DFT results

At the ωB97M-V//ωB97X-D3(BJ) level, the gas-phase reaction SiCl3(CH2CH2CH3) + Si(NH2)(OSiH3)3 → SiCl2(NH2)(CH2CH2CH3) + SiCl(OSiH3)3 (second reactant: a molecular model of an amino group on oxide; surface modeled: silicon oxynitride) (remark: not checked against measurements) shows a molar Gibbs energy change on reaction at 100 °C and a pressure of 1 bar of -4.9 kJ/mol, a molar Gibbs energy change on reaction at 200 °C and a pressure of 1 bar of -4.9 kJ/mol, a molar Gibbs energy change on reaction at 300 °C and a pressure of 1 bar of -4.9 kJ/mol and a molar Gibbs energy change on reaction at 400 °C and a pressure of 1 bar of -4.8 kJ/mol.